| formula | space group | case | functional | remark | result |
|---|---|---|---|---|---|
| monoclinic gallium(III) oxide | - | In–O complex (In_Ga–O_i), charge -1, spin 1/2, on the Ga site with 6 O at a mean 2.00 Å, about C1 symmetry, nucleus: O with 2 Ga at 1.85 to 1.86 Å and 1 In at 2.11 Å, 2.16 Å from the atom with the most spin | DD-PBE0 on HSE06 geometries | this charge is never the stable one | isotropic ¹⁷O hyperfine coupling a -42.2 MHz; axial ¹⁷O hyperfine coupling b (A∥ = a + 2b) -34.2 MHz; quadrupole coupling eQVzz/h of ¹⁷O -2.32 MHz; net spin on the atom (in its Voronoi cell) 0.186 electrons |
| hafnia (HfO2) | Pca21 | La dopant on a Hf site, charge +2, spin 3/2, about C1 symmetry, nucleus: O with 3 Hf at 2.08 to 2.30 Å and 1 O at 2.26 Å, 2.79 Å from the atom with the most spin | DD-PBE0 on HSE06 geometries | a lower, rearranged state exists; the ground state is unsure; the defect's images may have set the spin's place; the electron may be partly the host's own | isotropic ¹⁷O hyperfine coupling a -16.4 MHz; axial ¹⁷O hyperfine coupling b (A∥ = a + 2b) -25.8 MHz; quadrupole coupling eQVzz/h of ¹⁷O -7.93 MHz; net spin on the atom (in its Voronoi cell) 0.484 electrons |
| alpha-aluminum oxide | R-3c | S dopant on an O site, charge +1, spin 1/2, about C2 symmetry, nucleus: O with 4 Al at 1.87 to 2.07 Å, 2.69 Å from the atom with the most spin, mean of 2 alike | PBEsol on HSE06 geometries | this charge is never the stable one | isotropic ¹⁷O hyperfine coupling a -18.5 MHz; axial ¹⁷O hyperfine coupling b (A∥ = a + 2b) -14.5 MHz; quadrupole coupling eQVzz/h of ¹⁷O 2.01 MHz; net spin on the atom (in its Voronoi cell) 0.092 electrons |
| monoclinic zirconium dioxide | P21/c | Ga–Ti complex (Ga_Zr–Ti_Zr), charge 0, spin 1/2, about C1 symmetry, nucleus: O with 1 Ti at 1.96 Å and 1 Zr at 2.15 Å, with the most spin | HSE06 | a lower, rearranged state exists | isotropic ¹⁷O hyperfine coupling a -49.2 MHz; axial ¹⁷O hyperfine coupling b (A∥ = a + 2b) -124 MHz; quadrupole coupling eQVzz/h of ¹⁷O -13.7 MHz; field-gradient asymmetry η 0.40; net spin on the atom (in its Voronoi cell) 0.819 electrons; net s spin on the atom (in its PAW sphere) 0.012 electrons |
| rutile SnO2 | P42/mnm | Tc on Sn's site, charge +2, spin 1/2, about D2h symmetry, nucleus: O with 1 Tc at 1.89 Å and 2 Sn at 2.21 Å, 1.89 Å from the atom with the most spin, mean of 2 alike | HSE06 | - | isotropic ¹⁷O hyperfine coupling a 2.08 MHz; axial ¹⁷O hyperfine coupling b (A∥ = a + 2b) 2.54 MHz; quadrupole coupling eQVzz/h of ¹⁷O 2.80 MHz; field-gradient asymmetry η 0.64; net spin on the atom (in its Voronoi cell) -0.022 electrons; net s spin on the atom (in its PAW sphere) -0.001 electrons |
| hafnon (hafnium silicate) | - | Ti–vacancy complex (Ti_Hf–Vac_Hf), charge -1, spin 1/2, about C1 symmetry, nucleus: O with 1 Si at 1.69 Å and 1 Hf at 2.36 Å, with the most spin | PBEsol on HSE06 geometries | this charge is never the stable one | isotropic ¹⁷O hyperfine coupling a -20.5 MHz; axial ¹⁷O hyperfine coupling b (A∥ = a + 2b) -90.2 MHz; quadrupole coupling eQVzz/h of ¹⁷O -9.25 MHz; net spin on the atom (in its Voronoi cell) 0.615 electrons |
| A-lanthana | - | Mn dopant on a La site, charge -1, spin 5/2, about C3v symmetry, nucleus: O with 1 Mn at 2.15 Å and 3 La at 2.33 Å, 2.15 Å from the atom with the most spin | r2SCAN on HSE06 geometries | in a test radical the isotropic part was over 25% off the all-electron value | isotropic ¹⁷O hyperfine coupling a -8.92 MHz; axial ¹⁷O hyperfine coupling b (A∥ = a + 2b) -1.23 MHz |
| cubic yttria | - | Hf–N complex (Hf_Y–N_O), charge +1, spin 1/2, on the Y site with 6 O at a mean 2.28 Å, about C1 symmetry, nucleus: O with 4 Y at 2.24 to 2.32 Å, 3.04 Å from the atom with the most spin | HSE06 | - | isotropic ¹⁷O hyperfine coupling a -2.22 MHz; axial ¹⁷O hyperfine coupling b (A∥ = a + 2b) -2.15 MHz; quadrupole coupling eQVzz/h of ¹⁷O -0.69 MHz; field-gradient asymmetry η 0.17; net spin on the atom (in its Voronoi cell) 0.011 electrons; net p spin on the atom (in its PAW sphere) 0.010 electrons |
| ordered Hf0.5Zr0.5O2 | Pc | La–H complex (La_Hf–H_i), polar orthorhombic phase, Hf and Zr in alternate (001) planes, charge -1, spin 1/2, about C1 symmetry, nucleus: O with 1 H at 1.02 Å, 1 Hf at 2.09 Å, 1 Zr at 2.22 Å and 1 La at 2.48 Å, 3.51 Å from the atom with the most spin | r2SCAN on HSE06 geometries | this charge is never the stable one; in a test radical the isotropic part was over 25% off the all-electron value | isotropic ¹⁷O hyperfine coupling a -77.7 MHz; axial ¹⁷O hyperfine coupling b (A∥ = a + 2b) -11.6 MHz |
| magnesium oxide (MgO) | - | Ti–H complex (Ti_Mg–H_i), charge 0, spin 1/2, about Cs symmetry, nucleus: O with 1 H at 2.01 Å, 5 Mg at 2.01 to 2.26 Å and 1 Ti at 2.15 Å, 2.15 Å from the atom with the most spin, mean of 2 alike | DD-PBE0 on HSE06 geometries | - | isotropic ¹⁷O hyperfine coupling a 4.79 MHz; axial ¹⁷O hyperfine coupling b (A∥ = a + 2b) -2.84 MHz; quadrupole coupling eQVzz/h of ¹⁷O 1.75 MHz; net spin on the atom (in its Voronoi cell) 0.011 electrons |
| tetragonal SrTiO3 | I4/mcm | Mn on Ti's site, charge -1, spin 2, about C1 symmetry, nucleus: O with 1 Mn at 1.92 Å, 1 Ti at 1.96 Å and 4 Sr at 2.70 to 2.79 Å, 1.92 Å from the atom with the most spin | HSE06 | some of the distortion may be the host's own | isotropic ¹⁷O hyperfine coupling a 0.20 MHz; axial ¹⁷O hyperfine coupling b (A∥ = a + 2b) 1.64 MHz; quadrupole coupling eQVzz/h of ¹⁷O -3.29 MHz; field-gradient asymmetry η 0.10; net spin on the atom (in its Voronoi cell) 0.019 electrons; net s spin on the atom (in its PAW sphere) -0.001 electrons |
| ZrSiO4 | I41/amd | La on Zr's site next to N on O's site, charge 0, spin 1, about Cs symmetry, nucleus: O with 1 Si at 1.63 Å and 2 Zr at 2.15 to 2.30 Å, 2.59 Å from the atom with the most spin, mean of 2 alike | HSE06 | the ground state is unsure | isotropic ¹⁷O hyperfine coupling a -8.69 MHz; axial ¹⁷O hyperfine coupling b (A∥ = a + 2b) -6.04 MHz; quadrupole coupling eQVzz/h of ¹⁷O -2.42 MHz; field-gradient asymmetry η 0.71; net spin on the atom (in its Voronoi cell) 0.065 electrons; net s spin on the atom (in its PAW sphere) 0.003 electrons |
| anatase titanium dioxide | - | Cr dopant on a Ti site, charge +2, spin 1, about Cs symmetry, nucleus: O with 3 Ti at 1.92 to 1.99 Å, 4.35 Å from the atom with the most spin, mean of 2 alike | r2SCAN on HSE06 geometries | a lower, rearranged state exists; the ground state is unsure; in a test radical the isotropic part was over 25% off the all-electron value | isotropic ¹⁷O hyperfine coupling a -4.13 MHz; axial ¹⁷O hyperfine coupling b (A∥ = a + 2b) -3.11 MHz |
| rutile GeO2 | P42/mnm | Zn on Ge's site, charge +1, spin 3/2, about C2h symmetry, nucleus: O with 2 Ge at 1.84 to 1.89 Å and 1 Zn at 1.95 Å, 2.53 Å from the atom with the most spin, mean of 2 alike | r2SCAN on HSE06 geometries | in a test radical the isotropic part was over 25% off the all-electron value | isotropic ¹⁷O hyperfine coupling a -15.3 MHz; axial ¹⁷O hyperfine coupling b (A∥ = a + 2b) -9.96 MHz |
| bixbyite indium(III) oxide | - | Te dopant on an O site, charge +1, spin 1/2, about C1 symmetry, nucleus: O with 4 In at 2.17 to 2.26 Å, 3.51 Å from the atom with the most spin | HSE06 | this charge is never the stable one | isotropic ¹⁷O hyperfine coupling a -32.4 MHz; axial ¹⁷O hyperfine coupling b (A∥ = a + 2b) -5.70 MHz; quadrupole coupling eQVzz/h of ¹⁷O 2.24 MHz; field-gradient asymmetry η 0.27; net spin on the atom (in its Voronoi cell) 0.040 electrons; net s spin on the atom (in its PAW sphere) 0.004 electrons |